DFT results

C32H16Cl2N8Sn (P-1) / r²SCAN+rVV10 / hole mass (at 15° from b) 1.2 m_e / hole mass (at 18° from [10−1]) 3.3 m_e / hole mass (at 16° from [1−11]) 7.5 m_e
PuAu2Si2 (I4/mmm) / r²SCAN / absorption of a small sphere in water (400 to 700 nm) 15 μm²/μm³ / absorption of a small sphere in water (700 to 1350 nm) 5.7 μm²/μm³
KCuF5 (Immm) / r²SCAN shifted to the HSE06 gap / computed onset above band gap 0.05 eV / onset of direct absorption at 10 per μm 2.66 eV / direct absorption at 589 nm 0.00 per μm / efficiency of an ideal solar cell 0.5 μm thick by direct absorption 9.3 %
Sr3Sn2Ge2 (Immm) / r²SCAN / wavelength (dip in reflectance) 720 nm / reflectance (dip in reflectance) 27 %
Cu(OH)F (P21/c) / r²SCAN+rVV10 / shear modulus 22.9 GPa / Young's modulus 62.8 GPa / Poisson ratio 0.37 / density 4.29 g/cm³ / hydrostatic bulk modulus 82.3 GPa / universal anisotropy index 3.0
Rb2Zn3F8 (C2/m) / r²SCAN / mean Bader basin volume (Rb) 26.3 Å³ / mean Bader basin volume (Zn) 9.0 Å³ / mean Bader basin volume (F) 15.4 Å³
BaAg8Zn4 (I4/mmm) / r²SCAN / mean Bader charge (Ba) 1.25 e / mean Bader charge (Ag) -0.22 e / mean Bader charge (Zn) 0.13 e
Rb2YPaSe4 (P2/m) / r²SCAN+rVV10 / nearest neighbours (Y–Se) 2.89 Å / nearest neighbours (Pa–Se) 2.93 Å / nearest neighbours (Rb–Se) 3.38 Å
kravtsovite (PdAg2S) / r²SCAN / bulk modulus 84 GPa
HfTiFe4 (P-3m1) / r²SCAN / mean Bader charge (Hf) 1.32 e / mean Bader charge (Ti) 1.26 e / mean Bader charge (Fe) -0.65 e
CeFeGeH2 (P63/mmc) / r²SCAN / largest spin moment within a sphere 1.83 μB / best other order less best altermagnet -90 meV per magnetic atom
La8RhCu2 (C2/m) / r²SCAN / resistivity times mean free path along worst axis 29.9 ×10⁻¹⁶ Ω m²
Ba2CePaO6 (Fm-3m) / r²SCAN / computed band gap 0.14 eV
Li2MgGeCl6 (R3) / r²SCAN shifted to the HSE06 gap / refractive index at long wavelengths 1.90 / electronic permittivity 3.62 / refractive index at 589 nm 1.96 / birefringence at long wavelengths 0.006 / birefringence at 589 nm 0.006 / Abbe number 24
NbNi9In2 (P4/mmm) / r²SCAN / mean Bader basin volume (Nb) 12.1 Å³ / mean Bader basin volume (Ni) 12.0 Å³ / mean Bader basin volume (In) 14.1 Å³
HfTiN2 (P4/mmm) / r²SCAN / formation energy -1.89 eV per atom
Y3Pt3Al8 (C2/m) / r²SCAN / reflectance (450 nm) 52 % / reflectance (550 nm) 52 % / reflectance (633 nm) 57 % / reflectance (650 nm) 58 %
Zr3NiIrAuAl3 (P-6) / r²SCAN / shear modulus 76.8 GPa / Young's modulus 198 GPa / Poisson ratio 0.29 / density 8.57 g/cm³ / hydrostatic bulk modulus 154 GPa / universal anisotropy index 0.57
SrMnRuGe2 (I-4m2) / r²SCAN / field gradient Vzz (Ge) 8.75 ×10²¹ V/m² / field gradient's asymmetry (Ge) 0.01 / quadrupole coupling size (Ge) 41.5 MHz / highest NQR line (Ge) 6.91 MHz
Sr3CaRh (C2221) / r²SCAN+rVV10 (remark: metallic, and in good metals electrons carry most of the heat) / bulk over shear modulus 1.77 / longitudinal sound speed 3.07 km/s / transverse sound speed 1.74 km/s / mean sound speed 1.94 km/s / Debye temperature 167 K / minimum lattice thermal conductivity 0.30 W/(m K)
SrIn3 (Cmcm) / r²SCAN / permittivity at 633 nm (ε1) -6.2 / permittivity at 633 nm (ε2) 32
MgTi2Se4 (C2/m) / r²SCAN / states at the Fermi level per eV per atom of its element (Ti 3d) 0.70 / states at the Fermi level per eV per atom of its element (Se 4p) 0.063
KTbP2O7·2H2O (P21/c) / r²SCAN shifted to the HSE06 gap / refractive index at long wavelengths 1.56 / electronic permittivity 2.43 / refractive index at 589 nm 1.57 / birefringence at long wavelengths 0.017 / birefringence at 589 nm 0.017 / Abbe number 77
iodine heptafluoride (Aea2) / r²SCAN+rVV10 / mean electron effective mass 1.20 electron masses